DFT results

GaGePo [R-3m] was studied in r²SCAN+rVV10, where its single-layer electron affinity equals 4.00 eV, its monolayer thickness between outermost atomic centers equals 8.32 angstrom, its monolayer strain on release from the crystal equals -0.2 %, its repeat distance per layer in the bulk equals 11.82 angstrom and its shortest interlayer contact equals 4.24 angstrom.